First-principles data

r2SCAN+rVV10 run on Sn3PSe2 in I4/mmm finished: imaginary part of the dielectric constant due to interband transitions at 0.5 eV = 51, imaginary part of the dielectric constant due to interband transitions at 0.75 eV = 30, imaginary part of the dielectric constant due to interband transitions at 1 eV = 27, imaginary part of the dielectric constant due to interband transitions at 1.25 eV = 16, imaginary part of the dielectric constant due to interband transitions at 1.5 eV = 21, imaginary part of the dielectric constant due to interband transitions at 2 eV = 44
r2SCAN run on tetragonal V3S in P4_2/nbc, no. 133 finished: electric field gradient Vzz at S = 2.07 ×10²¹ V/m², asymmetry parameter of the electric field gradient at S = 0.56, modulus of the sulfur nuclear quadrupole coupling e²Qq/h = 3.48 MHz, position of the highest-frequency peak in the sulfur NQR spectrum = 1.83 MHz
r2SCAN run on La6Au5Ge in Immm finished: real part ε1 of the complex permittivity for 633 nm light = -7.7, ε2 at 633 nm = 14
r2SCAN run on monoclinic Yb2CuOsO6 in C2/m, no. 12 finished: closest Os–O contact distance = 1.95 angstrom, closest Cu–O contact distance = 1.98 angstrom, closest Yb–O contact distance = 2.18 angstrom
r2SCAN run on tetragonal YPt2In7 in I4/mmm, no. 139 finished: elastic modulus c11 = 117 GPa, elastic modulus c12 = 61.7 GPa, elastic modulus c13 = 58.0 GPa, elastic modulus c33 = 127 GPa, elastic modulus c44 = 36.8 GPa, elastic modulus c66 = 40.7 GPa
r2SCAN+U run on tetragonal BiMnCrO6 in P4_2nm, no. 102 finished: m*_DOS (electrons) = 0.60 m₀, CB effective density of states at 300 K = 1.2e+19 cm⁻³, energy separation to the next conduction band of the same spin = 0.92 eV, hole effective mass = 3.6 m₀, hole density-of-states effective mass = 5.1 m₀, effective density of states for holes at T = 300 K = 2.9e+20 cm⁻³
r2SCAN run on orthorhombic SrErCuS3 in Cmcm, no. 63 finished: hole effective mass along the a axis = 0.56 m₀, hole effective mass along the c axis = 1.4 m₀, hole mass along the b-axis = 2.5 m₀
r2SCAN with spin–orbit coupling run on C9H10ClNO in P-1 finished: r2SCAN-calculated gap including spin-orbit effects = 2.10 eV